Computed values

When the (100) facet of BaZnAl<sub>3</sub> in I-4m2 (film thickness 13.4 Å) is calculated with MS0, the WF is 3.42 eV.
When the Rb<sub>Cs</sub> defect (next to 6 H) in Cs<sub>3</sub>H<sub>2</sub>Br in P-3m1 (site fraction 1/12) is calculated with r²SCAN0, the computed largest gap near E<sub>F</sub> is 4.536 eV and the computed energy of the lowest unoccupied state relative to the highest occupied state is 4.536 eV.
When Rh substituting for Ir in LaCuIrGe2 in I-4m2 (1 in 5) is calculated with vdW-DF-C09 (remark: doubtful: it includes the strain energy of another functional's geometry), the energy of substitution is -0.41 eV.
We ran DFT-HSE06 on AgCu<sub>3</sub>Al<sub>2</sub> in P3m1 and found that its computed VBM–CBM gap is 0.00 eV.
When Rh7In3 in C2/m is calculated with DFT-r2SCAN, the formation enthalpy is -0.22 eV/atom.
When Mg<sub>4</sub>RhGa in I4/mcm is calculated with mBEEF, the density of states within about 0.4 eV of the Fermi energy is 0.367 states/eV per atom.
When Mn<sub>3</sub>Fe<sub>5</sub>Co in Imm2 is calculated with PET-OMat-S (machine-learned potential), the modulus of rigidity (Hill average) is 80.14 GPa, the E<sub>Hill</sub> is 205.8 GPa, the highest Γ-point phonon frequency of the simulation cell is 283.8 cm-1, the ν<sub>H</sub> is 0.284, the longitudinal wave velocity of the polycrystalline aggregate is 5.681 km s⁻¹ and the aggregate shear-wave velocity V<sub>S</sub> is 3.119 km s⁻¹.
We ran DFT-PBEsol on the (110) facet of Sc<sub>2</sub>IrAl in P4/mmm (film thickness 4.7 Å) and found that its computed VBM–CBM gap is 0.00 eV.